Crystal  Symmetry  System  Theory  Remark  VBM depth below vacuum [eV]  lab value
BiAgSr(110)  F-43m, no. 216  10.0 Å thin film  r2SCAN  -  3.81  -
HgMgI2(11-20)  R-3m, no. 166  10.2 Å thin film  LDA  -  5.90  -
hexagonal La2O3  P-3m1  (10-11) surface, 8.9 Å film  r2SCAN  -  2.37  -
Cd4MgO5  -  thin (001)-oriented layer, approximately 9 Å thick, with Zn on the outermost Cd sites  PBEsol  -  5.66  -
Ag2SiSe3  Cmc21  (010) surface, 10.8 Å film  LDA  -  5.57  -
Sc2Te3(11-20)  R-3, no. 148  14.1 Å thin film  HSEsol  -  5.96  -
Cu2GeSe2Te(010)  Imm2, no. 44  11.9 Å thin film  r2SCAN  -  4.54  -
Cu2O(100)  Cmcm, no. 63  7.4 Å thin film  rVV10  -  5.52  Cu2O (Pn-3m): ionisation energy = 5.15 eV (photoemission threshold)
InBSb2(11-20)  P3m1, no. 156  6.1 Å thin film  HSE06  doubtful: this k-mesh is coarse for a metal  4.12  -
PtS2  R-3m  sheet, 2 layers  SCAN  -  6.25  -
HgCaO2(11-20)  P6_3/mmc, no. 194  7.1 Å thin film  SOGGA  -  4.72  -
Zn3Mg2S3Te2(11-20)  R3m, no. 160  8.2 Å thin film  MS1  -  5.65  -
LiH2N  -  substitutional nickel impurity at the lithium site in a sheet, with 8.33% nickel  HSE12s  doubtful  4.80  -
GaInPSb(010)  Cm, no. 8  4.2 Å thin film  PBEsol+D3  -  5.06  -
Bi2BaO6(11-20)  P-31m, no. 162  8.4 Å thin film  HSE06  -  8.06  -
SnGeSi  Imma  (010) surface, 4.2 Å film, hydrogen-capped  LDA  -  4.22  -